formula, symmetry, method, volume [Å^3/atom]
BaCa7Ge16O40, Cm, r²SCANh, 11.0